Relaxed structures from a DFT study of a Si vacancy near the interface of SiO2 on Si(111)

They can include metastable forms and reference structures, such as a clean host or a free molecule. Learned potentials proposed many of the starting structures, and made any amorphous part.

A periodic cell (H6O85Si181, charge -2), relaxed in r2SCAN:
272
Lattice="11.5491 0 0 0 13.3358 0 -0.2515 0.7446 30.4363" pbc="T T T"
Si 9.521 3.633 0.565
Si 7.595 0.215 0.655
Si 11.418 0.301 0.709
Si 0.012 6.915 0.744
Si 3.724 6.941 0.741
Si 1.834 10.296 0.729
Si 5.592 10.35 0.696
Si 9.572 10.281 0.684
Si 3.762 0.407 0.795
Si 1.93 3.467 0.754
Si 5.647 3.611 0.825
Si 7.594 6.862 0.849
Si 7.623 2.474 1.4
Si 7.575 9.18 1.351
Si 11.432 2.524 1.462
Si 1.87 5.731 1.515
Si 9.59 5.818 1.487
Si 3.736 9.166 1.52
Si 11.474 9.155 1.502
Si 1.829 12.541 1.454
Si 5.655 12.538 1.516
Si 9.522 12.494 1.503
Si 5.629 5.832 1.583
Si 3.792 2.516 1.771
Si 7.622 2.488 3.795
Si 9.564 5.812 3.847
Si 7.604 9.173 3.759
Si 1.825 12.524 3.834
Si 11.432 2.518 3.851
Si 1.831 5.781 3.888
Si 5.649 5.833 3.917
Si 3.761 9.167 3.87
Si 11.46 9.169 3.858
Si 5.672 12.516 3.873
Si 9.525 12.526 3.868
Si 3.76 2.504 4.063
Si 7.607 4.715 4.592
Si 1.836 8.035 4.623
Si 5.699 8.07 4.639
Si 9.521 8.054 4.603
Si 3.74 11.399 4.645
Si 7.603 11.378 4.614
Si 11.451 11.404 4.638
Si 1.789 1.388 4.691
Si 5.717 1.385 4.691
Si 9.518 1.415 4.691
Si 11.444 4.707 4.716
Si 3.745 4.734 4.762
Si 7.638 4.7 6.942
Si 5.708 1.381 7.037
Si 1.844 8.049 6.977
Si 9.543 8.046 6.978
Si 5.715 8.062 7
Si 3.752 11.398 7.009
Si 7.618 11.385 6.977
Si 11.445 11.43 7.003
Si 1.787 1.394 7.055
Si 9.498 1.522 7.08
Si 3.732 4.71 7.096
Si 11.349 4.682 7.081
Si 3.747 0.288 7.795
Si 7.629 0.26 7.796
Si 11.386 0.32 7.836
Si 1.767 3.62 7.844
Si 5.712 3.62 7.779
Si 7.625 6.912 7.766
Si 11.482 6.934 7.763
Si 3.777 6.955 7.783
Si 1.813 10.278 7.76
Si 5.691 10.281 7.776
Si 9.541 10.27 7.77
Si 9.409 3.707 8.105
Si 7.595 0.248 10.149
Si 5.866 3.53 10.121
Si 7.8 6.766 10.127
Si -0.03 6.916 10.123
Si 3.84 6.916 10.129
Si 5.737 10.216 10.133
Si 1.821 10.29 10.115
Si 9.57 10.259 10.138
Si 3.76 0.265 10.164
Si 11.349 0.437 10.199
Si 1.72 3.564 10.2
Si 7.995 2.486 10.719
Si 9.788 5.432 10.685
Si 3.809 2.527 10.859
Si 11.065 2.767 10.94
Si 1.913 5.806 10.896
Si 5.782 5.763 10.875
Si -0.071 9.129 10.934
Si 7.69 9.056 10.888
Si 3.771 9.156 10.869
Si 5.696 12.443 10.925
Si 1.764 12.542 10.874
Si 9.508 12.481 10.951
Si 7.726 2.431 13.098
Si 9.654 5.755 13.076
Si -0.073 2.479 13.229
Si 3.847 2.518 13.207
Si 5.748 5.763 13.24
Si 3.787 9.139 13.212
Si 1.835 12.441 13.219
Si 1.909 5.795 13.264
Si -0.077 9.114 13.309
Si 7.675 9.129 13.252
Si 5.718 12.467 13.287
Si 9.514 12.481 13.329
Si 1.902 1.368 13.824
Si 7.737 4.651 13.871
Si 5.724 8.014 13.923
Si 5.777 1.399 13.961
Si -0.026 4.687 14.037
Si 1.891 8.016 14.044
Si 3.775 11.347 14.013
Si 9.583 1.383 14.122
Si 9.544 7.937 14.057
Si -0.112 11.355 14.057
Si 3.813 4.709 14.153
Si 7.607 11.325 14.164
Si 1.941 1.342 16.111
Si 7.731 4.644 16.2
Si 5.713 8.027 16.244
Si 5.748 1.406 16.313
Si 0.008 4.711 16.381
Si 1.906 8.031 16.403
Si 3.752 11.341 16.365
Si 11.387 11.35 16.418
Si 9.615 1.396 16.516
Si 9.496 7.923 16.471
Si 3.806 4.716 16.607
Si 7.561 11.317 16.591
Si 3.826 13.591 17.007
Si 1.841 3.445 17.148
Si 5.839 3.629 17.126
Si 7.473 6.771 17.125
Si 1.782 10.27 17.096
Si 0.081 13.612 17.06
Si 9.638 3.671 17.233
Si -0.025 6.93 17.166
Si 7.619 13.632 17.167
Si 3.876 7.032 17.293
Si 5.572 10.142 17.259
Si 9.499 10.139 17.28
H 3.801 13.637 18.489
O 1.56 2.985 18.737
O 6.181 3.856 18.746
O 6.945 6.453 18.692
O 1.657 10.312 18.737
O 0.556 13.775 18.652
O 7.407 0.51 18.802
O 9.745 3.906 18.885
O 4.161 7.419 18.909
O 5.264 9.836 18.886
O 9.547 9.911 18.939
Si 1.212 1.623 19.539
Si 0.17 6.835 19.489
Si 6.586 5.159 19.626
Si 4.556 8.71 19.84
H 1.208 5.851 19.879
O 10.26 6.286 20.051
O 0.607 8.29 20.133
O 7.994 11.66 20.093
Si 9.535 4.829 20.206
Si 1.632 9.558 20.152
Si 8.032 13.268 20.154
O 2.544 1.073 20.279
O 9.542 13.793 20.346
Si 8.92 10.363 20.354
O 7.941 4.904 20.475
O 3.16 9.174 20.521
O 0.142 1.912 20.718
O 5.329 5.362 20.651
O 5.547 8.476 21.133
O 8.009 9.234 21.065
O 1.154 10.644 21.248
Si 10.651 0.898 21.425
O 10.083 10.714 21.402
O 7.21 13.775 21.421
O 10.158 4.172 21.533
O 4.776 1.394 21.551
Si 3.176 1.457 21.701
O -0.136 12.905 21.936
Si 6.721 9.155 22.041
Si -0.1 11.291 22.01
O 2.722 2.953 22.142
Si 5.199 5.504 22.256
Si 6.038 0.871 22.398
O 10.03 1.781 22.646
O 1.393 6.795 22.583
O 6.312 10.626 22.593
O 6.639 6.092 22.672
O 3.946 6.433 22.744
Si 10.441 3.346 22.872
H 0.608 7.211 22.944
O 2.662 13.768 22.858
O 5.124 4.097 23.057
O 0.431 3.432 23.273
O 5.569 12.978 23.309
O 6.608 2 23.39
Si 1.999 3.383 23.533
O 7.097 8.407 23.453
Si 2.563 6.335 23.607
O -0.006 10.848 23.551
Si 6.041 11.559 23.88
Si 7.017 6.891 24.008
Si 5.988 3.273 24.142
O 9.687 4.008 24.128
O 2.47 4.802 24.083
Si 2.28 0.7 24.417
O 8.419 6.329 24.626
O 2.359 2.29 24.669
O 0.757 13.599 24.682
O 7.215 4.064 24.802
O 4.82 11.033 24.794
O 2.296 10.877 24.936
O 7.335 11.745 24.851
H 9.864 13.088 24.877
O 2.378 7.152 25.005
Si 0.713 10.584 24.96
Si 8.638 4.764 25.064
O 5.789 6.614 25.053
O 0.577 9.02 25.289
O 5.015 2.859 25.362
O 3.315 13.237 25.366
Si 3.548 11.647 25.582
Si 11.11 13.064 25.638
Si 1.474 7.941 26.091
O 0.013 11.549 26.052
Si 7.535 11.977 26.448
O 9.08 4.665 26.614
Si 5.731 6.271 26.643
O 7.504 13.546 26.83
Si 5.074 3.255 26.932
O 8.939 11.306 26.899
O 5.795 4.707 27.035
O 0.35 7.14 26.965
O 10.947 13.972 26.952
O 7.043 7.034 27.153
O 2.483 8.607 27.171
O 6.358 11.247 27.248
O 3.758 11.421 27.171
O 4.362 6.803 27.28
O 3.615 3.326 27.593
O 5.897 2.12 27.721
O 8.462 2.423 27.788
O 10.916 3.159 27.792
O 10.63 9.383 27.792
O 1.552 1.782 27.925
Si 9.403 3.719 27.895
Si 7.29 1.351 27.96
Si 3.754 8.086 28.035
Si 5.018 10.83 28.011
Si -0.047 1.669 28.053
O 9.471 7.06 28.09
Si 10.911 7.797 28.084
O 4.897 9.222 28.052
Si 9.31 10.284 28.099
O 8.069 9.245 28.249
Si 7.97 7.632 28.301
Si 2.673 2.647 28.71
O 9.202 4.443 29.329
O 7.312 0.728 29.444
O 11.062 1.096 29.493
O 0.015 7.628 29.54
O 3.334 7.688 29.525
O 9.466 11.123 29.464
O 5.071 11.377 29.515
O 3.502 1.589 29.623
O 1.962 3.824 29.586
O 7.264 7.224 29.674
H 1.597 11.002 29.671
H 5.224 4.366 29.779

A periodic cell (H6O85Si181, charge -2), relaxed in r2SCAN:
272
Lattice="11.5491 0 0 0 13.3358 0 -0.2515 0.7446 30.4363" pbc="T T T"
Si 9.561 3.608 0.567
Si 7.637 0.189 0.661
Si 11.461 0.269 0.705
Si 0.059 6.878 0.744
Si 9.61 10.245 0.684
Si 1.884 10.253 0.741
Si 5.631 10.316 0.706
Si 3.801 0.374 0.792
Si 1.978 3.439 0.758
Si 5.696 3.585 0.836
Si 3.794 6.911 0.773
Si 7.642 6.833 0.867
Si 7.668 2.45 1.412
Si 7.616 9.148 1.369
Si 11.479 2.494 1.453
Si 1.928 5.703 1.511
Si 9.636 5.785 1.501
Si 11.516 9.115 1.497
Si 1.872 12.503 1.451
Si 5.697 12.508 1.517
Si 9.565 12.455 1.49
Si 5.702 5.791 1.636
Si 3.785 9.133 1.552
Si 3.841 2.483 1.771
Si 7.676 2.453 3.808
Si 11.497 2.474 3.836
Si 7.651 9.134 3.778
Si 1.874 12.478 3.831
Si 9.575 12.46 3.846
Si 1.917 5.747 3.881
Si 9.627 5.771 3.864
Si 3.815 9.122 3.901
Si 11.509 9.115 3.853
Si 5.719 12.481 3.876
Si 5.758 5.774 3.979
Si 3.818 2.466 4.063
Si 9.577 1.348 4.627
Si 1.882 7.991 4.64
Si 9.569 8.012 4.619
Si 7.647 11.342 4.624
Si 11.501 11.347 4.623
Si 1.847 1.344 4.689
Si 5.77 1.349 4.699
Si 7.724 4.646 4.707
Si -0.021 4.671 4.682
Si 5.758 8.023 4.671
Si 3.79 11.36 4.655
Si 3.827 4.696 4.768
Si 5.757 1.343 7.046
Si 1.838 1.353 7.05
Si 9.587 1.359 6.984
Si -0.017 4.648 7.03
Si 1.888 7.994 6.998
Si 5.775 8.004 7.032
Si 9.587 8.002 6.996
Si -0.052 11.347 6.982
Si 7.656 11.347 6.991
Si 3.797 11.356 7.018
Si 7.81 4.6 7.109
Si 3.846 4.674 7.096
Si 7.672 0.228 7.803
Si 11.455 0.214 7.81
Si 3.79 0.252 7.8
Si 5.808 3.574 7.815
Si -0.036 6.885 7.791
Si 3.826 6.914 7.8
Si 7.695 6.856 7.822
Si 1.857 10.226 7.763
Si 5.734 10.238 7.792
Si 9.575 10.229 7.779
Si 1.904 3.582 7.851
Si 9.748 3.466 8.029
Si 11.259 0.515 10.141
Si 3.823 6.94 10.146
Si 9.557 10.247 10.149
Si 1.8 10.324 10.115
Si 3.73 0.287 10.167
Si 1.633 3.549 10.185
Si 5.839 3.546 10.157
Si 7.772 6.784 10.188
Si -0.026 6.904 10.157
Si 5.731 10.236 10.15
Si 7.6 13.579 10.162
Si 10.383 3.032 10.539
Si 3.753 2.563 10.842
Si 1.691 12.604 10.835
Si 7.899 2.46 10.893
Si 9.742 5.556 10.912
Si 1.915 5.781 10.881
Si 5.751 5.782 10.908
Si -0.081 9.132 10.936
Si 7.67 9.074 10.92
Si 3.752 9.188 10.87
Si 5.671 12.474 10.929
Si 9.505 12.471 10.939
Si 11.222 2.615 12.95
Si 7.607 2.453 13.223
Si 3.73 2.552 13.189
Si 1.849 5.816 13.248
Si 9.582 5.859 13.234
Si 3.732 9.184 13.21
Si 1.757 12.515 13.18
Si 5.681 5.801 13.269
Si 7.617 9.18 13.281
Si 11.429 9.152 13.315
Si 5.661 12.504 13.296
Si 9.462 12.519 13.319
Si 1.685 1.485 13.66
Si 7.66 4.699 13.926
Si 5.665 8.059 13.942
Si 5.64 1.43 13.995
Si -0.089 4.705 14.028
Si 1.842 8.036 14.026
Si 3.697 11.402 13.997
Si 11.388 11.398 14.041
Si 9.526 1.425 14.115
Si 9.486 8.034 14.132
Si 3.742 4.738 14.154
Si 7.554 11.376 14.177
Si 1.795 1.419 15.971
Si 7.665 4.678 16.246
Si 5.654 1.434 16.34
Si 5.658 8.068 16.263
Si -0.051 4.729 16.378
Si 1.86 8.052 16.382
Si 3.68 11.382 16.354
Si 11.337 11.386 16.401
Si 9.55 1.421 16.511
Si 9.439 7.976 16.53
Si 3.743 4.749 16.604
Si 7.512 11.353 16.609
Si 3.675 13.656 16.912
Si 0.022 13.646 17.035
Si 1.785 3.469 17.125
Si 5.765 3.659 17.146
Si 1.72 10.283 17.074
Si 9.582 3.689 17.238
Si 7.414 6.81 17.161
Si -0.07 6.958 17.152
Si 7.547 13.667 17.17
Si 3.82 7.065 17.302
Si 5.51 10.191 17.264
Si 9.464 10.191 17.314
H 3.535 13.749 18.384
O 0.563 13.78 18.608
O 1.561 2.975 18.71
O 6.88 6.485 18.725
O 1.578 10.255 18.717
O 7.365 0.541 18.809
O 6.098 3.884 18.766
O 9.703 3.904 18.89
O 4.095 7.46 18.922
O 5.202 9.88 18.89
O 9.568 9.979 18.976
Si 1.205 1.619 19.517
Si 0.115 6.814 19.47
Si 6.529 5.179 19.646
Si 4.515 8.747 19.85
H 1.113 5.787 19.872
O 10.19 6.301 20.015
O 7.942 11.675 20.088
Si 8.008 13.283 20.145
Si 9.487 4.835 20.204
O 0.656 8.206 20.209
Si 1.591 9.557 20.152
O 2.523 1.071 20.285
O 9.533 13.774 20.316
Si 8.887 10.397 20.379
O 7.893 4.9 20.474
O 3.123 9.215 20.548
O 0.117 1.911 20.679
O 5.283 5.385 20.681
O 7.974 9.244 21.049
O 5.512 8.508 21.136
O 1.069 10.64 21.222
Si 10.629 0.904 21.401
O 7.216 13.8 21.425
O 4.769 1.391 21.543
O 10.136 4.199 21.525
O 10.007 10.757 21.472
Si 3.169 1.462 21.699
H 1.407 7.251 21.844
O -0.155 12.921 21.938
Si 6.699 9.171 22.044
Si -0.144 11.307 22.035
O 2.723 2.963 22.133
Si 5.178 5.53 22.286
Si 6.038 0.893 22.396
O 9.992 1.796 22.605
O 6.305 10.645 22.598
O 6.632 6.103 22.677
O 1.296 6.824 22.699
O 3.935 6.473 22.768
Si 10.424 3.353 22.854
O 2.667 13.778 22.865
O 5.097 4.13 23.098
O 0.419 3.391 23.24
O 5.592 13.006 23.327
O 6.609 2.042 23.361
Si 1.984 3.393 23.518
O 7.082 8.417 23.451
Si 2.538 6.36 23.615
O 0.01 10.87 23.571
Si 6.053 11.58 23.889
Si 7.022 6.901 24.012
Si 5.991 3.291 24.148
O 9.688 4.007 24.122
O 2.42 4.822 24.064
Si 2.285 0.72 24.424
O 8.424 6.339 24.628
O 2.365 2.312 24.662
O 0.762 13.62 24.686
O 7.221 4.079 24.807
O 4.833 11.062 24.807
O 2.312 10.898 24.944
O 7.353 11.743 24.856
H 9.874 13.086 24.877
O 2.403 7.152 25.032
Si 0.73 10.594 24.979
Si 8.649 4.774 25.063
O 5.801 6.621 25.065
O 0.601 9.043 25.337
O 5.039 2.835 25.37
O 3.318 13.261 25.381
Si 3.559 11.671 25.595
Si 11.12 13.074 25.64
Si 1.482 7.933 26.105
O 0.033 11.568 26.067
Si 7.559 11.968 26.453
O 9.102 4.662 26.612
Si 5.745 6.256 26.65
O 7.545 13.537 26.836
Si 5.101 3.235 26.937
O 8.957 11.281 26.9
O 10.946 13.987 26.948
O 5.812 4.69 27.036
O 0.351 7.117 26.96
O 7.058 7.009 27.171
O 2.479 8.57 27.219
O 3.776 11.436 27.184
O 4.375 6.78 27.292
O 6.377 11.254 27.261
O 3.643 3.3 27.597
O 5.928 2.105 27.73
O 8.491 2.42 27.789
O 10.944 3.162 27.808
O 10.647 9.358 27.81
O 1.573 1.766 27.923
Si 9.428 3.719 27.894
Si 7.325 1.342 27.964
Si 3.779 8.068 28.045
O 4.913 9.212 28.012
Si 5.035 10.82 28.01
Si -0.027 1.665 28.053
O 9.485 7.038 28.11
Si 10.928 7.77 28.089
Si 9.325 10.259 28.101
Si 7.985 7.612 28.313
O 8.081 9.224 28.252
Si 2.701 2.617 28.71
O 9.224 4.433 29.335
O 7.352 0.721 29.449
O 11.093 1.077 29.492
O 0.046 7.586 29.54
O 9.483 11.098 29.466
O 5.091 11.33 29.528
O 3.528 1.554 29.62
O 2.002 3.798 29.59
O 3.431 7.675 29.558
O 7.287 7.208 29.693
H 1.664 10.946 29.683
H 5.276 4.367 29.789

A periodic cell (H6O85Si181, charge -1, net moment 1 μB), relaxed in r2SCAN:
272
Lattice="11.5491 0 0 0 13.3358 0 -0.2515 0.7446 30.4363" pbc="T T T"
Si 9.535 3.649 0.569
Si 7.614 0.245 0.679
Si 11.434 0.325 0.715
Si 1.841 10.322 0.708
Si 9.582 10.316 0.691
Si 5.604 10.383 0.674
Si 3.781 0.431 0.8
Si 1.948 3.489 0.77
Si 0.024 6.935 0.753
Si 3.743 6.948 0.754
Si 5.676 3.632 0.854
Si 7.605 6.885 0.856
Si 7.583 9.21 1.34
Si 7.65 2.5 1.442
Si 1.845 12.563 1.447
Si 11.446 2.545 1.476
Si 1.881 5.751 1.53
Si 9.601 5.837 1.492
Si 3.747 9.192 1.483
Si 11.485 9.181 1.489
Si 9.54 12.533 1.537
Si 5.672 12.563 1.52
Si 5.656 5.849 1.617
Si 3.814 2.538 1.78
Si 7.614 9.213 3.747
Si 7.65 2.52 3.841
Si 3.769 9.202 3.831
Si 11.47 9.198 3.841
Si 1.84 12.548 3.824
Si 11.452 2.544 3.868
Si 1.855 5.809 3.898
Si 9.58 5.842 3.854
Si 5.689 12.546 3.875
Si 9.543 12.582 3.915
Si 5.687 5.858 3.954
Si 3.784 2.528 4.07
Si 1.851 8.071 4.598
Si 5.7 8.114 4.615
Si 9.529 8.089 4.587
Si 3.754 11.426 4.633
Si 7.619 11.415 4.623
Si 11.468 11.428 4.63
Si 1.812 1.408 4.689
Si 5.738 1.409 4.707
Si 7.652 4.738 4.66
Si 11.461 4.735 4.713
Si 9.546 1.485 4.783
Si 3.771 4.758 4.764
Si 1.875 8.103 6.944
Si 1.816 1.409 7.048
Si 7.66 4.766 7.036
Si 5.687 8.129 6.964
Si 9.542 8.086 6.957
Si 3.765 11.436 6.996
Si 7.636 11.429 6.985
Si 11.459 11.441 6.988
Si 5.733 1.409 7.05
Si 3.775 4.741 7.09
Si 11.445 4.761 7.078
Si 9.543 1.591 7.226
Si -0.038 7.012 7.722
Si 7.586 7.005 7.733
Si 3.771 0.311 7.802
Si 7.65 0.301 7.835
Si 11.433 0.312 7.843
Si 1.825 3.633 7.829
Si 5.734 3.639 7.808
Si 3.78 6.985 7.772
Si 1.835 10.311 7.754
Si 5.695 10.331 7.775
Si 9.549 10.298 7.766
Si 9.533 3.904 8.226
Si 5.833 3.526 10.145
Si -0.064 6.908 10.065
Si 3.787 6.893 10.116
Si 7.645 6.886 10.08
Si 1.829 10.224 10.105
Si 5.7 10.232 10.128
Si 9.554 10.247 10.131
Si 11.434 0.254 10.192
Si 1.776 3.53 10.171
Si 3.77 13.582 10.169
Si 7.605 13.576 10.179
Si 9.585 5.568 10.464
Si 7.892 2.473 10.811
Si 3.814 2.503 10.879
Si 11.279 2.496 10.872
Si 1.854 5.775 10.88
Si 5.716 5.758 10.879
Si 3.764 9.116 10.873
Si 7.643 9.113 10.895
Si 11.455 9.106 10.926
Si 1.824 12.44 10.896
Si 5.696 12.439 10.944
Si 9.511 12.448 10.965
Si 9.582 5.651 12.953
Si -0.089 2.416 13.2
Si 7.672 2.387 13.156
Si 3.82 2.485 13.222
Si 5.701 5.744 13.24
Si 1.871 5.766 13.244
Si 3.764 9.104 13.214
Si 1.828 12.387 13.236
Si -0.101 9.071 13.296
Si 7.646 9.107 13.251
Si 5.699 12.429 13.303
Si 9.502 12.441 13.337
Si 1.883 1.317 13.831
Si 7.679 4.615 13.865
Si 5.7 7.988 13.929
Si 5.731 1.351 13.999
Si -0.073 4.64 13.956
Si 9.515 7.866 13.981
Si 1.866 7.98 14.041
Si 3.764 11.302 14.031
Si 9.564 1.343 14.119
Si 11.419 11.309 14.065
Si 3.771 4.68 14.151
Si 7.593 11.295 14.178
Si 1.927 1.299 16.116
Si 7.704 4.617 16.194
Si 5.693 7.999 16.247
Si 5.72 1.37 16.345
Si -0.036 4.675 16.316
Si 9.477 7.872 16.421
Si 1.882 7.995 16.401
Si 3.737 11.301 16.376
Si 11.372 11.315 16.424
Si 9.603 1.363 16.511
Si 3.771 4.691 16.602
Si 7.545 11.289 16.6
Si 3.803 13.545 17.027
Si 1.801 3.416 17.116
Si 5.806 3.604 17.122
Si 7.454 6.742 17.119
Si -0.05 6.883 17.14
Si 1.765 10.233 17.1
Si 0.066 13.579 17.067
Si 9.614 3.64 17.218
Si 7.605 13.605 17.174
Si 3.857 7.004 17.296
Si 5.558 10.109 17.269
Si 9.481 10.095 17.259
H 3.762 13.575 18.508
O 1.49 2.981 18.704
O 6.148 3.849 18.735
O 6.939 6.433 18.688
O 1.649 10.283 18.738
O 0.545 13.754 18.654
O 7.409 0.497 18.805
O 9.735 3.884 18.863
O 4.155 7.389 18.906
O 5.254 9.804 18.891
O 9.521 9.848 18.912
Si 1.192 1.618 19.53
Si 0.151 6.796 19.473
Si 6.569 5.142 19.626
Si 4.547 8.677 19.848
H 1.196 5.815 19.853
O 10.244 6.25 20.04
O 0.591 8.254 20.101
O 8.006 11.638 20.062
O 2.55 1.109 20.249
Si 9.521 4.793 20.197
Si 1.62 9.519 20.151
Si 8.032 13.246 20.157
Si 8.915 10.33 20.332
O 9.537 13.779 20.352
O 7.927 4.866 20.46
O 3.145 9.131 20.517
O 0.136 1.89 20.721
O 5.321 5.349 20.659
O 7.996 9.214 21.049
O 5.538 8.458 21.14
O 1.146 10.599 21.252
Si 10.65 0.872 21.434
O 10.085 10.68 21.371
O 7.203 13.741 21.423
O 4.779 1.389 21.535
O 10.137 4.133 21.522
Si 3.178 1.471 21.681
O -0.139 12.871 21.925
Si 6.719 9.142 22.04
Si -0.109 11.258 22.004
O 2.735 2.969 22.129
Si 5.199 5.495 22.267
Si 6.029 0.856 22.394
O 1.405 6.819 22.589
O 6.32 10.616 22.591
O 10.039 1.754 22.659
O 6.646 6.081 22.668
O 3.952 6.429 22.756
O 2.65 13.779 22.828
Si 10.444 3.324 22.871
H 0.61 7.211 22.955
O 5.127 4.09 23.071
O 0.439 3.424 23.246
O 5.55 12.963 23.298
O 6.597 1.983 23.391
O 7.11 8.396 23.447
Si 2.005 3.387 23.521
O -0.025 10.824 23.549
Si 2.566 6.34 23.617
Si 6.038 11.552 23.876
Si 7.032 6.88 24.002
Si 5.995 3.262 24.149
O 9.703 3.992 24.131
O 2.459 4.806 24.083
Si 2.28 0.7 24.394
O 8.433 6.316 24.618
O 2.369 2.289 24.652
O 0.757 13.602 24.666
O 7.231 4.047 24.8
O 4.818 11.018 24.787
O 2.289 10.874 24.922
O 7.33 11.758 24.85
H 9.862 13.112 24.896
O 2.377 7.15 25.02
Si 0.706 10.58 24.957
Si 8.651 4.753 25.061
O 5.809 6.612 25.054
O 0.576 9.021 25.309
O 3.316 13.23 25.337
O 5.03 2.862 25.382
Si 3.545 11.642 25.565
Si 11.119 13.075 25.639
O 0.012 11.555 26.044
Si 1.474 7.94 26.107
Si 7.527 11.973 26.45
O 9.09 4.67 26.617
Si 5.751 6.287 26.646
Si 5.096 3.275 26.947
O 8.935 11.307 26.905
O 7.482 13.534 26.861
O 5.822 4.725 27.045
O 0.343 7.145 26.98
O 10.982 13.98 26.959
O 7.05 7.074 27.159
O 2.478 8.597 27.198
O 6.354 11.213 27.23
O 3.754 11.423 27.158
O 4.379 6.821 27.276
O 3.636 3.359 27.61
O 5.915 2.146 27.75
O 8.487 2.414 27.77
O 10.932 3.173 27.801
O 10.634 9.399 27.823
O 1.572 1.805 27.943
Si 9.413 3.72 27.893
Si 7.301 1.361 27.973
Si 5.011 10.842 28.008
Si -0.028 1.684 28.058
O 9.471 7.073 28.117
Si 10.912 7.808 28.1
Si 3.756 8.08 28.054
O 4.874 9.238 28.112
Si 9.315 10.306 28.12
Si 7.972 7.652 28.32
O 8.079 9.265 28.304
Si 2.691 2.675 28.72
O 9.2 4.431 29.337
O 7.342 0.767 29.471
O 11.074 1.117 29.502
O 3.356 7.639 29.543
O 9.474 11.171 29.473
O 5.088 11.433 29.499
O 3.525 1.62 29.634
O 1.977 3.847 29.605
O 0.026 7.632 29.553
O 7.26 7.229 29.689
H 1.588 11.041 29.65
H 5.275 4.388 29.806
